Simulation summary

We ran AM05 on Sr2RuCuZn6 in C2/m and found that its theoretical bandgap energy is 0.00 eV.
When CuMnGaS3 in P1 is calculated with r2SCAN, the max. atomic spin moment m<sub>s</sub> is 4.253 Bohr magnetons.
When a neutral Zn vacancy (next to 12 Zn) in RhZn7 in Fm-3m (32-atom cell) is calculated with r2SCAN, the mean outward NN displacement Δr around the defect is -0.039 Å and the largest host-atom relaxation distance is 0.039 Å.
We ran r2SCAN on Mg3Zn3S5Se in P1 and found that its E<sub>f</sub> is -1.28 eV/atom.
We ran optB88-vdW on a neutral Mo vacancy (14-fold site) in ZrTa5Mo6 in C2/m (24-atom cell, from the pure elements) (remark: doubtful: it includes the strain energy of another functional's geometry) and found that its E<sub>f</sub> is 2.64 eV.
When a neutral Cu vacancy in NiCu in R-3m (36-atom cell) is calculated with PBEsol, the N(E) within ~0.4 eV of E<sub>F</sub> is 1.078 states/eV per atom, the electron spin polarization in an energy window around E<sub>F</sub> is -42.64 %, the net spin magnetisation per cell is 7.979 Bohr magnetons and the max. atomic spin moment m<sub>s</sub> is 0.529 Bohr magnetons.
When the (11-20) surface of K2CuIrH6 in P-3m1 (5.6 Å film) is calculated with r²SCAN+D3(BJ), the VBM depth below vacuum is 3.25 eV.
When a tin substitutional on gallium (SnGa) in tetragonal Al<sub>3</sub>As<sub>2</sub>GaSb<sub>2</sub> in P-4m2, No. 115 (1/4 substitution) is calculated with r²SCAN+SOC, the substitutional energy is 1.50 eV.
When a sulfur substitutional on oxygen (SO) (next to 2 Cu) in orthorhombic Ba<sub>2</sub>CuO<sub>3</sub> in Immm, No. 71 (1/15 substitution) is calculated with PBEsol, the N(E) within ~0.4 eV of E<sub>F</sub> is 0.129 states/eV per atom.
When the (11-20) hexagonal OSrTeZn surface in P6<sub>3</sub>mc, No. 186 (8.3 Å thick) is calculated with HISS, the theoretical direct gap E<sub>g</sub>,dir is 3.672 eV.
We ran HSE06 on orthorhombic CN<sub>7</sub>V<sub>8</sub>W<sub>4</sub>Zr<sub>4</sub> in Fmm2, No. 42 (remark: doubtful: it includes the strain energy of another functional's geometry) and found that its E<sub>f</sub> is -0.77 eV/atom.
We ran PBEsol on the (100) orthorhombic AuGaSe<sub>2</sub> surface in Pna2<sub>1</sub>, No. 33 (10.1 Å thick) and found that its surface energy γ is 0.24 J/m2.
When a neutral Si vacancy (site 2 of 3) in SnSi9 in I-4 (30-atom cell) is calculated with HSE06, the theoretical highest occupied to lowest unoccupied eigenvalue gap is 0.000 eV.
When trigonal nickel perrhenate in P-3m1, No. 164 is calculated with rVV10, the hole conductivity effective mass (directional harmonic mean) is 3.402 m_0 and the max. atomic spin moment m<sub>s</sub> is 1.622 Bohr magnetons.
We ran PBEsol on a gallium substitutional on silicon (GaSi) (next to 3 Fe) in monoclinic FeSi<sub>3</sub>Zr<sub>3</sub> in C2/m, No. 12 (1/18 substitution) and found that its N(E) within ~0.4 eV of E<sub>F</sub> is 0.555 states/eV per atom.
We ran r2SCAN on a gallium substitutional on copper (GaCu) (site 1 of 2) in kesterite Cu<sub>2</sub>GeTe<sub>4</sub>Zn (1/10 substitution) and found that its unit-cell edge length a is 6.066 Å, its lattice parameter c is 12.08 Å, its average bond length at the dopant site (4 nearest neighbors) is 2.651 Å and its atomic volume change ΔΩ/Ω<sub>0</sub> is 2.174 %.